formula  space group  case  functional  computed band gap [eV]  experiment
Ag₃SbS₄  I-42m, No. 121  -  GW (G0W0 from r2SCAN)  1.26  -
BaAgSb  P6₃/mmc, No. 194  -  GW (G0W0 from HSE06)  0.75  -
CaTi2S4  C2/m  -  HSE06 hybrid DFT  0.91  -
Cu₂GaAlSe₂S₂  C2, No. 5  -  GW (G0W0 from r2SCAN)  2.23  -
Rb₃Ce₃USe₈  R-3m, No. 166  -  r2SCAN+rVV10  0.28  -
NaBa₃PdO₆  R-3c, No. 167  -  HSE06 hybrid DFT  0.58  -
SrPt₄As₆  C2/c, No. 15  -  GW (G0W0 from HSE06)  0.45  -
γ-CuBr  -  geometry: r2SCAN  G0W0 from HSE06  3.11  band gap = 2.91 eV (γ, 298 K, direct)
RhAsS  Pca2₁, No. 29  -  GW (G0W0 from r2SCAN)  1.64  RhAsS (phase not stated): band gap = 1.2 eV
MgZn7O8  Cm  -  GW (G0W0 from r2SCAN)  3.53  -
skutterudite RhSb₃  -  single point on the HSE06 geometry  G0W0 from HSE06  0.13  -
CoP2O7  P21  -  r2SCAN+U  1.32  -
Cu₂HgGeTeSe₃  Cm, No. 8  -  GW (G0W0 from HSE06)  0.58  -
SrRhF₆  P-1, No. 2  -  HSE06 hybrid DFT  2.28  -
PbₓSn₁₋ₓSe (x = 0.622)  Fm-3m, No. 225  random-alloy phase  HSE06 hybrid DFT  0.35  -
MgₓMn₁₋ₓSe (x = 0.25)  F-43m, No. 216  random-alloy phase  HSE06 hybrid DFT  3.33  -